Calculated properties

Compound & Space group & System & Method & Remark & Result \\
\hline
bixbyite In2O3 & - & Zr_In-F_i pair, charge +1, spin 1/2, on the In site with 6 O at a mean 2.19 Å, about C1 symmetry, nucleus: F with 1 Zr at 2.09 Å, 1 In at 2.17 Å and 1 O at 2.23 Å, part of the defect, 2.23 Å from the atom with the most spin & DD-PBE0 on HSE06 geometries & a lower, rearranged state exists & Fermi contact hyperfine constant for ¹⁹F 143 MHz; axial component b of the fluorine-19 hyperfine interaction (A∥ = a_iso + 2b) 144 MHz; net unpaired spin inside the atomic Voronoi polyhedron 0.069 electrons \\
α-Al2O3 & R-3c & F on O's site next to Zn on Al's site, charge -1, spin 1/2, about C1 symmetry, nucleus: F with 2 Al at 1.75 to 2.10 Å and 1 Zn at 2.06 Å, part of the defect, 2.06 Å from the atom with the most spin & r2SCAN on HSE06 geometries & this charge is never the stable one; in a test radical the isotropic part was over 25% off the all-electron value & Fermi contact hyperfine constant for ¹⁹F 1862 MHz; axial component b of the fluorine-19 hyperfine interaction (A∥ = a_iso + 2b) 156 MHz \\
4H-SiC & - & F replacing C paired with vanadium replacing Si, 4H polytype, charge -1, spin 3/2, on the hexagonal site of Si and the quasi-cubic site of C, about Cs symmetry, nucleus: F with 1 Si at 1.62 Å and 1 V at 1.97 Å, part of the defect, 1.97 Å from the atom with the most spin & r2SCAN on HSE06 geometries & in a test radical the isotropic part was over 25% off the all-electron value & Fermi contact hyperfine constant for ¹⁹F 35.2 MHz; axial component b of the fluorine-19 hyperfine interaction (A∥ = a_iso + 2b) 21.5 MHz \\
ZrHfO4 & Pc, no. 7 & F_O-W_Hf pair, polar orthorhombic phase, Hf and Zr in alternate (001) planes, charge -1, spin 1, on the O site with 2 Hf and 1 Zr at a mean 2.11 Å, about C1 symmetry, nucleus: F with 1 Zr at 2.29 Å, 1 Hf at 2.30 Å, 1 W at 2.32 Å and 2 O at 2.52 to 2.58 Å, part of the defect, 2.32 Å from the atom with the most spin & HSE & in a test radical the isotropic part was over 25% off the all-electron value & Fermi contact hyperfine constant for ¹⁹F 38.7 MHz; axial component b of the fluorine-19 hyperfine interaction (A∥ = a_iso + 2b) 7.25 MHz \\
low quartz (SiO2) & - & S_O-F_i pair, charge 0, spin 1/2, about C1 symmetry, nucleus: F with 1 Si at 1.60 Å, part of the defect, 4.23 Å from the atom with the most spin & DD-PBE0 on HSE06 geometries & - & Fermi contact hyperfine constant for ¹⁹F 0.38 MHz; axial component b of the fluorine-19 hyperfine interaction (A∥ = a_iso + 2b) 1.26 MHz; net unpaired spin inside the atomic Voronoi polyhedron 0.001 electrons \\
hexagonal GeO2 & - & F_O-Hf_Ge pair, charge 0, spin 1/2, about C1 symmetry, nucleus: F with 1 Hf at 1.97 Å, part of the defect, 2.41 Å from the atom with the most spin & DD-PBE0 on HSE06 geometries & this charge is never the stable one & Fermi contact hyperfine constant for ¹⁹F 487 MHz; axial component b of the fluorine-19 hyperfine interaction (A∥ = a_iso + 2b) 164 MHz; net unpaired spin inside the atomic Voronoi polyhedron 0.110 electrons \\
HfO2 & Pca21 & F on O's site next to F on O's site, charge +1, spin 1/2, on the O site with 3 Hf at a mean 2.10 Å and the O site with 3 Hf at a mean 2.10 Å, about C1 symmetry, nucleus: F with 3 Hf at 2.14 to 2.31 Å, part of the defect, 2.31 Å from the atom with the most spin & r2SCAN on HSE06 geometries & this charge is never the stable one; the electron may be partly the host's own; in a test radical the isotropic part was over 25% off the all-electron value & Fermi contact hyperfine constant for ¹⁹F 190 MHz; axial component b of the fluorine-19 hyperfine interaction (A∥ = a_iso + 2b) 34.8 MHz \\
zircon (ZrSiO4) & - & F_O-Y_Zr pair, charge +1, spin 1/2, about C1 symmetry, nucleus: F with 1 Si at 1.66 Å, 1 Y at 2.34 Å and 1 Zr at 2.57 Å, part of the defect, 3.02 Å from the atom with the most spin & HSE & in a test radical the isotropic part was over 25% off the all-electron value & Fermi contact hyperfine constant for ¹⁹F -2.65 MHz; axial component b of the fluorine-19 hyperfine interaction (A∥ = a_iso + 2b) 4.13 MHz \\
cubic Y2O3 & Ia-3, no. 206 & F_O-V_Y pair, charge -1, spin 1/2, on the Y site with 6 O at a mean 2.28 Å, about C1 symmetry, nucleus: F with 3 Y at 2.26 to 2.41 Å, part of the defect, 5.05 Å from the atom with the most spin & DD-PBE0 on HSE06 geometries & this charge is never the stable one & Fermi contact hyperfine constant for ¹⁹F 0.02 MHz; axial component b of the fluorine-19 hyperfine interaction (A∥ = a_iso + 2b) 0.56 MHz; net unpaired spin inside the atomic Voronoi polyhedron 0.000 electrons \\
monoclinic ZrO2 & P21/c, no. 14 & F_O-La_Zr pair, charge +1, spin 1/2, on the O site with 3 Zr at a mean 2.09 Å, about C1 symmetry, nucleus: F with 2 Zr at 2.10 to 2.25 Å and 1 La at 2.32 Å, part of the defect, 3.11 Å from the atom with the most spin & HSE & a lower, rearranged state exists; in a test radical the isotropic part was over 25% off the all-electron value & Fermi contact hyperfine constant for ¹⁹F -0.15 MHz; axial component b of the fluorine-19 hyperfine interaction (A∥ = a_iso + 2b) 1.31 MHz \\